Within r²SCAN, from the Fermi surface, Ti₄C₃S (space group P6₃/mmc) is found to have a direction-averaged plasma frequency of 2.07 eV.

Pd4Au (space group Immm) was studied in r²SCAN, from the Fermi surface, where its direction-averaged plasma frequency equals 5.45 eV.